Calculated properties

According to r2SCAN+rVV10, a SrRuO$_{3}$/t-BaTiO$_{3}$ (P4mm)/SrRuO$_{3}$ (001) junction with RuO$_{2}$-terminated electrodes at zero bias (short circuit) (25 cation planes thick, ending in BaO, cubic perovskite SrRuO3 strained to fit the film, abrupt single-domain model, planes counted from the interface that the polarization points away from) (remark: not checked against measurements) has an average Bader charge of the cations in cation plane 19 of 1.56 e, an average Bader charge of the cations in cation plane 20 of 2.30 e, an average Bader charge of the cations in cation plane 21 of 1.56 e, an average Bader charge of the cations in cation plane 22 of 2.30 e, an average Bader charge of the cations in cation plane 23 of 1.56 e and an average Bader charge of the cations in cation plane 24 of 2.28 e.